[r²SCAN] bismuth copper selenide BiCu3Se4 (space group I-42m), (1 0 2) slab: electron work function = 5.13 eV
[r²SCAN] intermetallic Ti5Os (space group Cmmm), (0 1 0) slab: electron work function = 4.34 eV